{"compound": "ReSSe", "space_group": "P63mc", "method": "LDA", "mean atomic volume [Å³/atom]": 17.5}
{"compound": "chromium(II) oxide (CrO)", "space_group": "No. 131", "system": "+0.8% (001) biaxial strain", "method": "SCAN", "conduction-band effective mass [m_e]": 0.88}